## β-diniobium carbide, B substituting for C (B$_{C}$) (site 2 of 2), 1-in-9 replacement
r2SCAN results
cell parameter a: 5.444 Å
c: 4.960 Å
average bond length at the dopant site (6 nearest neighbors): 2.230 Å
ΔV$_{atom}$/V$_{atom}$: 0.738 %

## Co$_3$Fe$_4$Ni (Pmmm, orthorhombic)
PBEsol results
cell parameter a: 2.864 Å
lattice parameter b: 3.921 Å
c: 7.835 Å

## BaRh6Si4 (P-6m2), Sn substituting for Si (9-fold site), 12.5% Sn
r2SCAN results
cell parameter a: 7.209 Å
c: 3.819 Å
average bond length at the dopant site (9 nearest neighbors): 2.615 Å
ΔV$_{atom}$/V$_{atom}$: 3.502 %

## Ba$_3$Nb$_2$O$_9$Sc (P$\bar{3}$m1, trigonal)
r2SCAN results
cell parameter a: 5.818 Å
c: 7.128 Å

## Se$_5$TaTeZr$_2$ (Cm, monoclinic)
r2SCAN+D3(BJ) results
cell parameter a: 19.28 Å
lattice parameter b: 3.699 Å
c: 6.372 Å
density: 6.474 g/cm³
average nearest-neighbor distance ⟨d$_{NN}$⟩: 2.656 Å
conventional unit-cell parameter β: 90.09 degrees

## ordered Hf$_{0.5}$Ti$_{0.5}$F$_3$ (Fm$\bar{3}$m, cubic), O substituting for F (O$_{F}$), 1-in-24 replacement
r2SCAN results
cell parameter a: 8.148 Å
average bond length at the dopant site (2 nearest neighbors): 1.903 Å
ΔV$_{atom}$/V$_{atom}$: -1.190 %

## rock-salt chromium nitride, Pd substituting for Cr (Pd$_{Cr}$), 1-in-16 replacement
PBEsol results
remark: not the ground state
cell parameter a: 4.087 Å
average bond length at the dopant site (6 nearest neighbors): 2.141 Å

## CoPtPdNi (I-4m2)
PBEsol results
cell parameter a: 3.761 Å
c: 7.220 Å